Calculated properties

We ran r²SCAN on Mn2PbSc2Si [Imma] and found that its bulk modulus K is 84 GPa. When F8MgY2 [C2/m] is calculated with vdW-DF-cx, the calculated VBM–CBM gap is 7.4 eV. When a bismuth-for-phosphorus substitution in B2Nb5P [Fmmm] (1 in 4) is calculated with GGA-PBEsol, the ΔE_sub is 4.4 eV. When F2GeIK [P2_1/m] is calculated with LDA (remark: doubtful), the hole effective mass (harmonic mean over directions) is 0.458 m_0. We ran PBEsol+D3(BJ) on a zinc-for-cadmium substitution in a sheet of CdBr2 (cadmium bromide) (1 in 12) and found that its ionization potential (IP) is 7.0 eV. We ran GGA-PBEsol on Pd8Al7Ir [P1] (far pair) (remark: doubtful: the cell, or its vacuum, may be too small for this result) and found that its defect–defect interaction energy (negative if attractive) is -0.296 eV. We ran GGA-PBEsol on the Cd3S2Te3Zn2(100) surface [Imm2] (4.3 Å film) and found that its specific surface energy is 0.3 J/m^2. We ran vdW-DF2 on the (10-10) surface of MgYNi2Ga2 [P-3m1] (3.6 Å film) (remark: doubtful: it includes the strain energy of another functional's geometry) and found that its specific surface energy is 1.1 J/m^2. When a vanadium-for-magnesium substitution in wolframite-type magnesium tungstate (1 in 4) is calculated with r²SCAN, the total magnetic moment per cell is 3 μ_B and the largest on-site spin moment is 2.368 μ_B. We ran GGA-PBEsol on the CuSbSe(100) surface [Pmn2_1] (5.7 Å film) and found that its DOS near EF (about ±0.2 eV) is 0.212 states/eV per atom. We ran GGA-PBEsol on the neutral yttrium vacancy (3-fold site) in BS3Te4Y8 [R-3m] (32-atom cell, from the pure elements) and found that its defect formation energy is 1.9 eV. When O8Si3Ti [Immm] is calculated with RPA@r2SCAN, the formation enthalpy is -2.9 eV/atom.